amorphous InGaZnO4 with 6.9 OH per nm², band of the bend of OH bonded to Ga and In (the 3rd highest in wavenumber of 4 such; 2 modes per cell) at the reacting site before the step O-H* + O-AlCl2* → (O)2AlCl* + HCl (earlier: AlCl3 monomer binds at O-H and loses Cl as HCl), 1.2 nm² cell
functional: rev-vdW-DF2
remark: not checked against measurements; one small patch, and a learned potential made the glass; other bonds also changed, which the equation doesn't show
IIR per cell (E ⊥ surface): 14 km/mol

pristine Ir(111), band of the C-H stretch of CH bonded to two C, Ir and Ru (one mode per cell) at the reacting site after the step Ru(EtCp)2 → C14H17Ru* + H* (Ru(EtCp)2 dissociates at a C-H bond of an ethyl's CH3), 1.0 nm² supercell
functional: rev-vdW-DF2
remark: not checked against measurements; the product may have lower forms
IIR per cell (E ⊥ surface): 2.2 km/mol

OH-terminated amorphous SiO2 (4.1 OH nm⁻²), band of the Si-O stretch of OH bonded to Si (mixed with the bend of OH bonded to Si; motion of the slab's own bonds; the higher in wavenumber of 2 such; one mode per cell) at the reacting site after the step O-H* + SiMe3(OMe) → O-SiMe2(OMe)* + CH4, 1.5 nm² supercell
functional: DFT (PBEsol)
remark: not checked against measurements; one small patch, and a learned potential made the glass; the product may have lower forms; rough, from few k-points
IIR per cell (in-plane, x + y): 9.2 km/mol

β-Si3N4(0001) covered with OH (6.0 nm⁻²) and NH (6.0 nm⁻²), band of the rock of CH3 bonded to Si (mixed with the torsion of OH bonded to Si; the 3rd highest in wavenumber of 3 such; 3 modes per cell) at the reacting site after the step O-H* + SiMe3(NMe2) → O-SiMe3* + HNMe2, 1.5 nm² supercell
functional: DFT (PBEsol)
remark: not checked against measurements; the product may have lower forms; less sure, as it couples to atoms that were held; rough, from few k-points
IIR per cell (in-plane, x + y): 150 km/mol

bare Au(111), band of the skeletal bend at N bonded to two Au and two C (mixed with the antisymmetric Au-N stretch of N bonded to two Au and two C; the lower in wavenumber of 2 such; one mode per cell) at the reacting site after the step SiMe3(NMe2) → SiMe3* + NMe2*, 1.2 nm² cell
functional: DFT (PBEsol)
remark: not checked against measurements; the real surface's full reconstruction is left out; the product may have lower forms
IIR per cell (E ⊥ surface): 0.1 km/mol

OH-terminated α-Al2O3(0001) with 15.3 bridging OH nm⁻², band of the bend of OH bonded to two Al (the 4th highest in wavenumber of 4 such; one mode per cell) at the reacting site before the step Ru(chd)(CO)3 → Ru(chd)(CO)2* + CO (chd = 1,3-cyclohexadiene), 1.4 nm² supercell
functional: rev-vdW-DF2
remark: not checked against measurements; less sure, as it couples to atoms that were held
IIR per cell (E ⊥ surface): 5.1 km/mol

Si0.5Ge0.5(100) with OH on the Si atom and H on the Ge atom of every dimer, alternating sides along the row, band of the symmetric Hf-Cl stretch of Cl bonded to Hf (one mode per cell) at the reacting site after the step O-H* + HfCl4 → O-HfCl3* + HCl, 1.2 nm² supercell
functional: DFT (PBEsol)
remark: not checked against measurements; one random arrangement of the alloy; the product may have lower forms
IIR per cell (E ⊥ surface): 2.0 km/mol

otherwise hydrogen-covered silicon (110) face, band of the bend of SiH bonded to Ge and two Si (2 modes per cell) at the reacting site after the step GeH4(g) → GeH3* + H* (at two bonded surface atoms (bare Ge and bare Ge)), 1.3 nm² supercell
functional: r2SCAN+rVV10
remark: not checked against measurements; the product may have lower forms
IIR per cell (E ⊥ surface): 1.4 km/mol

hydroxyl-terminated monoclinic HfO2(-111) with 2.3 terminal and 2.3 bridged OH per nm², band of the symmetric stretch of H bonded to Hf and Si (mixed with the antisymmetric stretch of H bonded to Hf and Si; 2 modes per cell) at the reacting site after the step O-H* + SiH3(NSi2H6) → O-SiH3* + disilazane, 1.3 nm² supercell
functional: rev-vdW-DF2
remark: not checked against measurements; the product may have lower forms
IIR per cell (E ⊥ surface): 98 km/mol

pristine Ru(0001), band of the W-C stretch of C bonded to O and W (mixed with the skeletal bend at C bonded to O and Ru; 2 modes per cell) at the reacting site after the step W(CO)5* → W(CO)4* + CO* (earlier: W(CO)6 dissociates at its bond to CO), 1.0 nm² supercell
functional: rev-vdW-DF2
remark: not checked against measurements; the product may have lower forms
IIR per cell (E ⊥ surface): 6.0 km/mol

Ge(100)-(2×1) with the dangling bond of each dimer atom saturated by H, band of the Ge-Si stretch of Si bonded to three C and Ge (one mode per cell) at the reacting site after the step Ge-H* + SiMe3(NMe2) → Ge-SiMe3* + HNMe2, 1.3 nm² supercell
functional: DFT (PBEsol)
remark: not checked against measurements; the product may have lower forms; rough, from few k-points
IIR per cell (in-plane, x + y): 10 km/mol

hydroxylated wurtzite ZnO(0001) surface at a bridging OH coverage of 5.6 nm⁻², band of the symmetric Mo-O stretch of O bonded to Mo and Zn (one mode per cell) at the reacting site after the step O-H* + MoO2Cl2 → O-MoO2Cl* + HCl, 1.1 nm² supercell
functional: DFT (PBEsol)
remark: not checked against measurements; the slab has an unscreened polarization field; the product may have lower forms; rough, from few k-points
IIR per cell (in-plane, x + y): 5.6 km/mol

hydroxylated hexagonal La2O3(0001), with 10.0 OH per nm², band of the bend of OH bonded to three La (the 3rd highest in wavenumber of 3 such; 2 modes per cell) at the reacting site before the step O-HfCl3* + H2O → O-HfCl2(OH)* + HCl (earlier: HfCl4 binds at O-H and loses Cl as HCl), 1.2 nm² cell
functional: DFT (PBEsol)
remark: not checked against measurements; one of several forms of this termination; less sure, as it couples to atoms that were held
IIR per cell (E ⊥ surface): 4.7 km/mol

clean AlN(10-10) slab, band of the C-H stretch of CH3 bonded to N (the highest in wavenumber of 6 such; one mode per cell) at the reacting site after the step Hf(NMe2)4 → Hf(NMe2)3* + NMe2*, 0.9 nm² supercell
functional: rev-vdW-DF2
remark: not checked against measurements; the product may have lower forms
IIR per cell (E ⊥ surface): 0.4 km/mol

pristine Mo(110), band of the bend of CH bonded to two C and Co (the 5th highest in wavenumber of 6 such; 2 modes per cell) at the reacting site after the step CoCp(CO)2 → Co(C5H5)(CO)* + CO*, 1.1 nm² supercell
functional: DFT (PBEsol)
remark: not checked against measurements; the product may have lower forms
IIR per cell (E ⊥ surface): 0.8 km/mol

ZB ZnS(110) at a coverage of 1 H2S per top-layer Zn (2/3 as H2S*, 1/3 as SH* + H*), band of the rock of SH2 bonded to Zn (mixed with the wag of SH2 bonded to Zn; the lower in wavenumber of 2 such; one mode per cell) at the reacting site after the step S-H* + HfCl4 → S-HfCl3* + HCl, 1.2 nm² supercell
functional: rev-vdW-DF2
remark: not checked against measurements; the product may have lower forms
IIR per cell (E ⊥ surface): 0.0 km/mol

bare GaN(10-10), band of the rock of CH3 bonded to Si (the highest in wavenumber of 3 such; 3 modes per cell) at the reacting site after the step SiMe3(NMe2) → SiMe3* + NMe2*, 1.0 nm² cell
functional: DFT (PBEsol)
remark: not checked against measurements; the product may have lower forms
IIR per cell (E ⊥ surface): 50 km/mol

bare W(110), band of the antisymmetric N-C stretch of CH3 bonded to N (mixed with the rock of CH3 bonded to N; the lower in wavenumber of 2 such; one mode per cell) at the reacting site after the step SiMe3(NMe2) → SiMe3* + NMe2*, 1.1 nm² cell
functional: rev-vdW-DF2
remark: not checked against measurements; the product may have lower forms
IIR per cell (E ⊥ surface): 0.0 km/mol

OH-terminated monoclinic ZrO2(-111) (4.5 bridging OH nm⁻²), band of the bend of OH bonded to Hf and two Zr (the lower in wavenumber of 2 such; one mode per cell) at the reacting site before the step O-H* + O-HfCl3* → (O)2HfCl2* + HCl (earlier: HfCl4 binds at O-H and loses Cl as HCl), 1.3 nm² supercell
functional: DFT (PBEsol)
remark: not checked against measurements; rough, from few k-points
IIR per cell (in-plane, x + y): 190 km/mol